r2SCAN with HSE06 band edges run on rutile germanium dioxide in P4_2/mnm, No. 136, interstitial Mn (Mn(i)) (remark: a lower state may be missing; less sure for a partly filled d or f shell; the host's gap may be too narrow) finished: (+1/+2) level relative to the valence band maximum = 2.84 eV, (+1/+2) level's depth below the conduction band minimum = 0.91 eV
r²SCAN run on zinc selenide (ZnSe), substitutional Ti impurity at the Zn site (Ti(Zn)), N↑ − N↓ equivalent to 0 μB at q = +2 and 1 μB at q = +1 (remark: this method missed its lab check) finished: (+1/+2) level relative to the valence band maximum = 0.32 eV, (+1/+2) level's depth below the conduction band minimum = 1.56 eV
DD-RSH-CAM run on 1T-HfS2 in P-3m1, Li on Hf's site (remark: a charge may not be stable) finished: (+1/+2) level relative to the valence band maximum = 0.29 eV, (+1/+2) level's depth below the conduction band minimum = 1.77 eV
r²SCAN run on sinoite (disilicon dinitride oxide), substitutional C impurity at the N site complexed with a vacant N site (C(N)–Va(N)), ground-state configuration in each charge state (remark: the pair may not be bound; not checked against measurements) finished: (-2/-1) level relative to the valence band maximum = 3.88 eV, pressure coefficient of the (-1/-2) transition level relative to the valence band maximum = 35 meV/GPa, pressure coefficient of the energy separation from the (-1/-2) level up to the CBM = 31 meV/GPa